Task: estimate the r2SCAN meta-GGA result for a configurationally random alloy of Al1.5Ga0.5O3 [R-3c].
Answer: average volume per atom 8.8 Å3/atom

Task: estimate the r2SCAN with HSE06 band edges result for Y vacancy in YAgSnS3 [Pnma] (in the growth that favours it most) (remark: further charges may be stable).
Answer: ΔEf(q = +1) with the Fermi energy at the VBM 1.83 eV, ΔEf(q = -1) with the Fermi energy at the VBM 2.40 eV and ΔEf(q = -3) with the Fermi energy at the VBM 3.23 eV

Q: What does r2SCAN with HSE06 band edges give for V_F in orthorhombic caesium tetrafluoroborate [Pnma] (site 4c at 0.4 0.25 0.84)?
A: The (0/+) charge transition level above the VBM is 6.97 eV, the (0/+) charge transition level below the CBM is 3.07 eV, the (-/0) charge transition level above the VBM is 8.93 eV and the (-/0) charge transition level below the CBM is 1.11 eV.

Q: What does r2SCAN meta-GGA give for a neutral V vacancy in Co2VAl [Fm-3m] (V-rich) (remark: ends as Co on V's site beside a vacancy of Co)?
A: The formation energy before geometry optimization is 3.79 eV and the net magnetic moment change Δμ is -2.7 μB.

Q: What does HSE06 hybrid DFT give for Mg_Ge in ilmenite-type magnesium metagermanate [R-3] (remark: further charges may be stable)?
A: The (2-/-) charge transition level above the VBM is 1.78 eV and the (2-/-) charge transition level below the CBM is 4.16 eV.

Q: What does r2SCAN+rVV10 give for trigonal Sb3SeBr4Cl3 [P3m1]?
A: The energy per unit area required to peel a layer from the bulk is 11.3 meV Å⁻², the per-atom exfoliation energy is 56 meV atom⁻¹ and the work function difference ΔΦ between the two faces of the monolayer is 0.29 eV.

Task: estimate the r2SCAN meta-GGA result for a cubic chromium metal(110) slab [Pm-3n] (outermost layer a half layer of Cr, subsurface Cr).
Answer: outward relaxation of surface Cr atoms relative to the slab center -0.28 Å

Task: estimate the r2SCAN+rVV10 result for the (10-1) surface of Bi3SbSe3 [P21/m] (ending in Bi over Sb, from the bulk band edges).
Answer: E_vac − E_VBM 4.91 eV